According to r²SCAN+rVV10 with HSE06 band edges, a Cu-on-Mg substitution (CuMg) in Cd1 Mg3 Te4 (P-43m) (atomically ordered alloy, growth limit most favourable to defect formation, copper and magnesium chemical potentials of -0.07 and -1.96 eV, respectively, measured from the elements) (remark: the defect may not keep this charge in a larger cell; not checked against measurements) has a formation energy with Fermi level at valence band top (charge +2) of 1.22 eV.
At the r2SCAN level, an extra He atom in amorphous TiN (in one cell, at the most stable site, with nearby atoms N 2.33, N 2.43, Ti 2.43, N 2.47, Ti 2.87, Ti 2.88, Ti 2.89, Ti 3.05 Å away) (remark: a learned potential made the glass) shows a vibrational frequency of He in the fixed host (lowest of three modes) of 117 cm⁻¹, a vibrational frequency of He in the fixed host (middle of three modes) of 369 cm⁻¹ and a vibrational frequency of He in the fixed host (highest of three modes) of 490 cm⁻¹.
At the HSE06 level, N on O's site next to Si on Al's site in α-Al2O3 (R-3c) (charge +1, spin 1/2, about C1 symmetry, nucleus: O with 1 Si at 1.77 Å and 3 Al at 1.91 to 2.09 Å, 2.7 Å from the atom with the most spin) shows an isotropic ¹⁷O hyperfine coupling a of -3.87 MHz, an axial ¹⁷O hyperfine coupling b (A∥ = a + 2b) of -3.12 MHz, a quadrupole coupling eQVzz/h of ¹⁷O of -3.87 MHz, a field-gradient asymmetry η of 0.86, a net spin on the atom (in its Voronoi cell) of 0.016 electrons and a net s spin on the atom (in its PAW sphere) of 0.001 electrons.
At the ωB97X-D3(BJ) level, gaseous Nb(iPr)Cl4 (name: tetrachloro(isopropyl)niobium) shows a zero-point energy of 2.703 eV.